First-principles data

* Cu2MoO4 [Fddd], missing oxygen atom (v_O): HSE06 E(2+/+) - E_VBM 0.31 eV, E_CBM - E(2+/+) 2.23 eV, E(+/0) - E_VBM 0.47 eV, E_CBM - E(+/0) 2.07 eV